- wet-etch step in which aqueous HF₂⁻ and NH₄⁺ together break the Si-O bond of the SiO₂ model Si(OSiH₃)₃-OH, 3 further explicit waters, etchant at 1 mol/L, its parts already together, an alternative to the lowest path found, associative path: r2SCAN-D4/SMD//B3LYP-D4 (remark: this method missed its lab check) ΔG‡ at 25 °C (maximum rise in G from the reactants or any prior minimum) 53.2 kJ mol⁻¹
- Si-O bond breaking by H₃PO₄ (aqueous, SiO_xN_y cluster model Si(OSiH₃)₂(NH₂)-OSiH₃), 3 further explicit waters, etchant at 1 mol/L, associative path: ωB97M-V/SMD//B3LYP-D4 (remark: this method missed its lab check; probably overstates the barrier, as another protonated group would leave first) ΔG‡ at 25 °C (maximum rise in G from the reactants or any prior minimum) 54.5 kJ mol⁻¹, log10(k_Eyring/s⁻¹) per bond at 25 °C with 1 mol/L etchant 3.2
- reaction of H₃O⁺(aq) with the HfO₂ model cluster Hf(OH)₃-OHf(OH)₃ that hydrolyzes the Hf–O bond, 3 further explicit waters, etchant at 1 mol/L, hydrolysis: PBE0-D3(BJ)/SMD//B3LYP-D4 (remark: this method missed its lab check; the metal has fewer neighbors than in many solids, so may react far more easily than its film; the metal may hold too few waters; ωB97M-V's barriers on metals are below measured ones; forms with a further bridge, which can be much lower, were left out) ΔG‡ at 25 °C (maximum rise in G from the reactants or any prior minimum) 60.2 kJ mol⁻¹, log10(k_Eyring/s⁻¹) per bond at 25 °C with 1 mol/L etchant 2.3
- H₃PO₄-mediated Nb–O bond scission in the Nb₂O₅ model cluster NbO(OH)₂-ONbO(OH)₂ in water, 3 further explicit waters, etchant at 1 mol/L, a path on which the metal first binds the new group: LC-ωPBE-D3(BJ)/SMD//B3LYP-D4 (remark: this method missed its lab check; rough, as its top isn't a saddle; the metal has fewer neighbors than in many solids, so may react far more easily than its film; the metal may hold too few waters; ωB97M-V's barriers on metals are below measured ones; forms with a further bridge, which can be much lower, were left out) ΔG‡ at 25 °C (maximum rise in G from the reactants or any prior minimum) 42.2 kJ mol⁻¹, log10(k_Eyring/s⁻¹) per bond at 25 °C with 1 mol/L etchant 5.4
- NH₃-promoted aqueous-phase hydrolysis of the Si-Ge linkage in the SiH₂(GeH₃)-GeH₃ cluster representing SiGe, 3 further explicit waters, etchant at 1 mol/L, an alternative to the lowest path found, associative path: PBE0-D3(BJ)/SMD//B3LYP-D4 (remark: this method missed its lab check; rough, as a constrained structure stands in for a saddle; ωB97M-V's barriers for Ge and SiGe are far above those from measured etch rates) ΔG‡ at 25 °C (maximum rise in G from the reactants or any prior minimum) 77.7 kJ mol⁻¹
- oxidation by aqueous H₂O₂ of the Si–H bond in SiGe modeled as a Si(GeH₃)₂(SiH₃)–H cluster, 3 further explicit waters, etchant at 1 mol/L, multistep oxidation: LC-ωPBE-D3(BJ)/SMD//B3LYP-D4 (remark: this method missed its lab check) ΔG‡ at 25 °C (maximum rise in G from the reactants or any prior minimum) 165.0 kJ mol⁻¹, log10(k_Eyring/s⁻¹) per bond at 25 °C with 1 mol/L etchant -16.1
- reaction of the OH⁻ anion with GaCl₂(H₂O)–AsH₂ (model compound for GaAs) that cleaves the Ga–As linkage in water, 3 further explicit waters, etchant at 1 mol/L, an alternative to the lowest path found, hydrolysis: ωB97M-V/SMD//B3LYP-D4 (remark: this method missed its lab check; the metal has fewer neighbors than in many solids, so may react far more easily than its film; the metal may hold too few waters; ωB97M-V's barriers on metals are below measured ones) ΔG‡ at 25 °C (maximum rise in G from the reactants or any prior minimum) 128.9 kJ mol⁻¹
- reaction of the HF₂⁻ anion with Si(OSiH₃)F₂–OSiH₃ (model compound for SiO₂) that cleaves the Si–O linkage in water, 3 further explicit waters, etchant at 1 mol/L, an alternative to the lowest path found, associative path: LC-ωPBE-D3(BJ)/SMD//B3LYP-D4 (remark: this method missed its lab check) ΔG‡ at 25 °C (maximum rise in G from the reactants or any prior minimum) 35.5 kJ mol⁻¹
- SiH₂(OH)–OSiH₃ + HF reaction in water (Si–O cleavage, cluster model of hydrogen silsesquioxane), 3 further explicit waters, etchant at 1 mol/L, associative path: ωB97M-V/C-PCM//B3LYP-D4 (remark: this method missed its lab check) ΔG‡ at 25 °C (maximum rise in G from the reactants or any prior minimum) 58.9 kJ mol⁻¹, log10(k_Eyring/s⁻¹) per bond at 25 °C with 1 mol/L etchant 2.5
- the aqueous oxidation of the Ge-Ge bond of Ge(SiH3)2(OH)-GeH3 (a cluster model of SiGe) by HO2⁻, 3 further explicit waters, etchant at 1 mol/L, an alternative to the lowest path found, multistep oxidation: r2SCAN-D4/SMD//B3LYP-D4 (remark: this method missed its lab check; ωB97M-V's barriers for Ge and SiGe are far above those from measured etch rates) ΔG‡ at 25 °C (maximum rise in G from the reactants or any prior minimum) 39.2 kJ mol⁻¹
- the aqueous cleavage of the Si-O bond of Si(OH)3-OAs(OH)2 (a cluster model of arsenic-doped oxide) by water (helped by H3PO4), 3 further explicit waters, etchant at 1 mol/L, an alternative to the lowest path found, associative path: ωB97M-V/SMD//B3LYP-D4 (remark: this method missed its lab check) ΔG‡ at 25 °C (maximum rise in G from the reactants or any prior minimum) 78.4 kJ mol⁻¹
- oxidation of the Si–H bond in the silicon cluster model SiH(SiH₃)₂–H by aqueous H₂O₂, 3 further explicit waters, etchant at 1 mol/L, an alternative to the lowest path found, one-step oxidation: PBE0-D3(BJ)/SMD//B3LYP-D4 (remark: this method missed its lab check; a closed shell was kept, though an open one is lower) ΔG‡ at 25 °C (maximum rise in G from the reactants or any prior minimum) 143.7 kJ mol⁻¹
- the aqueous cleavage of the B-O bond of [B(OH)2F-OSiH3]⁻ (a cluster model of borosilicate glass) by acid hydrolysis with H3O⁺, 3 further explicit waters, etchant at 1 mol/L, dissociative path: r2SCAN-D4/SMD//B3LYP-D4 (remark: this method missed its lab check) ΔG‡ at 25 °C (maximum rise in G from the reactants or any prior minimum) 35.2 kJ mol⁻¹, log10(k_Eyring/s⁻¹) per bond at 25 °C with 1 mol/L etchant 6.6
- the aqueous cleavage of the Si-O bond of Si((CH2)3NH2)(OH)2-OSiH3 (a cluster model of a low-k film or a silane's monolayer) by HF with H3O⁺, 3 further explicit waters, etchant at 1 mol/L, its parts already together, associative path: LC-ωPBE-D3(BJ)/SMD//B3LYP-D4 (remark: this method missed its lab check) ΔG‡ at 25 °C (maximum rise in G from the reactants or any prior minimum) 46.1 kJ mol⁻¹, log10 of the Eyring rate constant per bond (s⁻¹) at 25 °C and 1 M preassociated etchant 4.7
- oxidation of the silicon–hydrogen bond of Si(OH)₂F-H with H₂O₂ in aqueous medium, 3 further explicit waters, etchant at 1 mol/L, multistep oxidation: PBE0-D3(BJ)/SMD//B3LYP-D4 (remark: this method missed its lab check) ΔG‡ at 25 °C (maximum rise in G from the reactants or any prior minimum) 90.2 kJ mol⁻¹, log10(k_Eyring/s⁻¹) per bond at 25 °C with 1 mol/L etchant -3.0
- aqueous HF + H₃O⁺ etch step on SiN_x (cage cluster Si₄(NH)₆, Si-N bond broken at corner Si(OH)-NH, other corners H-passivated), 3 further explicit waters, etchant at 1 mol/L, its parts already together, direct path with no adduct: LC-ωPBE-D3(BJ)/SMD//B3LYP-D4 (remark: this method missed its lab check; ωB97M-V's Si-N barriers are far below those from measured etch rates) ΔG‡ at 25 °C (maximum rise in G from the reactants or any prior minimum) 14.3 kJ mol⁻¹, log10 of the Eyring rate constant per bond (s⁻¹) at 25 °C and 1 M preassociated etchant 10.3